{"compound": "AlVO₄", "space_group": "F4̄3m, no. 216", "method": "MS2", "calculated direct gap Eg,dir [eV]": 3.973}